Calculations on the initial uptake of bis(ethylcyclopentadienyl)ruthenium after the inhibitor butanoic acid (100 Pa; a layer with a one-molecule gap in each cell wherever it stays, which leaves SiOCH with none) on uncovered Ru(0001) compared with a SiOCH surrogate, methylated amorphous SiO$_{2}$ carrying 2.8 Si-bound CH$_{3}$ and 1.4 OH per nm² (precursor gas at 10 Pa) with transition-state theory on r2SCAN+rVV10 (no better than guessing on published processes) (remark: this method missed its lab check on sticking probabilities; first steps on ideal surfaces, not a film's selectivity; one patch of a glass that a learned potential made; the limits are for a further step that takes 1 s or no time; the slab may have a lower form; this approach missed its lab check on selectivity; uptake on Ru(0001) is rough; uptake on SiOCH may be too high) yield a minimum log10 ratio of the uptake rate on Ru(0001) to that on SiOCH at 150 °C of -2.7 and an upper bound of log_10(r_Ru(0001)/r_SiOCH), r = uptake rate, at 150 °C of 1.2.